Simulation summary

Crystal	Symmetry	Theory	Remark	Result
Nb2P5	Pnma	RPBE//rev-vdW-DF2	not checked against measurements	ΔHf(298 K) from Nb(s) and P(s, black), harmonic approximation -0.581 eV atom⁻¹
Al3Hf5	P6_3/mcm	RPBE//rev-vdW-DF2	has imaginary modes	enthalpy of formation at 298 K (harmonic approximation) -0.297 eV atom⁻¹
VCl4	P2_1/c	rev-vdW-DF2	not checked against measurements; open d shells are described poorly without a U	enthalpy of formation at 298 K from solid V and Cl2 gas at 1 bar (harmonic approximation) -1.278 eV atom⁻¹
L12 ScAl3	-	rev-vdW-DF2	-	enthalpy of formation at 298 K (harmonic approximation) -0.477 eV atom⁻¹
RhF3	R-3c	r2SCAN+rVV10//rev-vdW-DF2	not checked against measurements	enthalpy of formation at 298 K from solid Rh and F2 gas at 1 bar (harmonic approximation) -1.820 eV atom⁻¹
Sc2C3	I-43d	optB88-vdW//rev-vdW-DF2	not checked against measurements; has imaginary modes	enthalpy of formation at 298 K (harmonic approximation) -0.446 eV atom⁻¹
Co3C	Pnma	rev-vdW-DF2	not checked against measurements	enthalpy of formation at 298 K (harmonic approximation) 0.083 eV atom⁻¹
MoF3	R-3c	r2SCAN+rVV10//rev-vdW-DF2	not checked against measurements; has imaginary modes; open d shells are described poorly without a U	enthalpy of formation at 298 K from solid Mo and F2 gas at 1 bar (harmonic approximation) -2.601 eV atom⁻¹